First-principles data

Q: What does r²SCAN+rVV10 give for tetragonal Sn1 Te4 Zn2 (space group P-42m)?
A: The rms displacement at 298 K (Zn, c) is 0.131 Å, the rms displacement at 298 K (Zn, perpendicular to c) is 0.128 Å, the rms displacement at 298 K (Sn, c) is 0.103 Å, the rms displacement at 298 K (Sn, perpendicular to c) is 0.115 Å, the rms displacement at 298 K (Te, c) is 0.120 Å and the rms displacement at 298 K (Te, perpendicular to c) is 0.114 Å.

Task: estimate the r²SCAN result for Nb3AsTe3 (space group P63/m) (remark: without LO-TO splitting).
Answer: highest zone-center phonon 247 cm⁻¹

Task: estimate the r²SCAN result for trigonal C1 F2 Gd2 (space group P-3m1).
Answer: magnetic moment 0.00 μB per atom

Task: estimate the r²SCAN+rVV10 result for monoclinic Mg2 P2 Se6 (space group C2/m) (at 300 K).
Answer: lattice thermal conductivity within one 100 nm grain (a) 4.4 W/(m K), lattice thermal conductivity within one 100 nm grain (b) 4.2 W/(m K) and lattice thermal conductivity within one 100 nm grain (c) 1.0 W/(m K)

Task: estimate the r²SCAN+rVV10 and HSE06 result for orthorhombic VC10N2H8F3 (space group I222).
Answer: elastic constant (C44) 7.8 GPa, elastic constant (C55) 3.4 GPa and elastic constant (C66) 9.8 GPa

Q: What does r²SCAN+rVV10 give for triclinic F1 Se1 (space group P1) (remark: without LO-TO splitting)?
A: The highest zone-center phonon is 650 cm⁻¹.

Q: What does r²SCAN+SOC give for orthorhombic S2 Sc2 Te1 (space group Immm) (remark: The undoped crystal's own electrons and holes change the coefficient by 10 μV/K or more up to 10¹⁸ per cm³ at 900 K, and the second set's often at heavier doping and lower temperature too. Those values hang on the gap, and on giving electrons and holes the same relaxation time. r2SCAN usually makes a gap too narrow. HSE06 gives these bands a gap of 1.43 eV)?
A: The undoped Seebeck coefficient with scattering by density of states (600 K) is 705 μV/K and the undoped Seebeck coefficient with scattering by density of states (900 K) is 460 μV/K.

Q: What does r²SCAN give for Mg2ZnTe3 (space group Cc)?
A: The powder d is 16.4 pm/V, the largest d with pump and harmonic polarised alike is 23.4 pm/V and the Miller ratio is 0.152 pm/V.

Q: What does r²SCAN give for Y6Pt13Al4 (space group Im-3m)?
A: The mean linear thermal expansion (100 K) is 6.3 ppm/K, the mean linear thermal expansion (200 K) is 8.1 ppm/K, the mean linear thermal expansion (300 K) is 8.6 ppm/K, the mean linear thermal expansion (400 K) is 8.8 ppm/K, the mean linear thermal expansion (500 K) is 8.9 ppm/K and the mean linear thermal expansion (700 K) is 9.0 ppm/K.

Task: estimate the r²SCAN+U+rVV10 result for monoclinic Cl6 K1 Mg1 Mn1 (space group C2/c) (at 300 K).
Answer: median free path (heat carriers) 4.5 nm, median speed (heat carriers) 1.9 km/s and median lifetime (heat carriers) 2.5 ps

Task: estimate the r²SCAN+rVV10 result for monoclinic Cl1 In1 S4 Sb2 (space group C2/m) (at 300 K).
Answer: frequency below which heat is carried (50%) 34 cm-1 and frequency below which heat is carried (90%) 104 cm-1

Q: What does r²SCAN+SOC give for CB electrons in monoclinic Ag2 F8 Zn3 (space group C2/m)?
A: The highest power factor over relaxation time (300 K) is 3.0 ×10¹⁰ W/(m K² s), the highest power factor over relaxation time (600 K) is 8.2 ×10¹⁰ W/(m K² s) and the highest power factor over relaxation time (900 K) is 15 ×10¹⁰ W/(m K² s).